* WSnSeS$_3$, isolated sheet, on the lattice of WReSeS3: r²SCAN mean distance to the nearest neighbour 2.490 Å, height between the outermost atoms 4.320 Å, mean distance from the Sn site to its 6 nearest neighbours 2.633 Å
* LaNa$_3$Se$_3$ in R-3: LDA (VWN) calculated band gap 2.42 eV